{"formula": "wurtzite AlN", "sg": "P63mc", "case": "Ge on Al's site next to a vacancy of N, charge +1, spin 1/2, about Cs symmetry, nucleus: Al with 3 N at 1.86 to 1.87 Å, 3.14 Å from the atom with the most spin", "xc": "HSE06 hybrid DFT", "remark": "the isotropic part lacks core polarization", "smallest-magnitude principal value of the ²⁷Al hyperfine tensor [MHz]": 60.5, "aluminum-27 A-tensor principal value ranked second by magnitude [MHz]": 61.0, "largest-magnitude principal value of the ²⁷Al hyperfine tensor [MHz]": 86.8}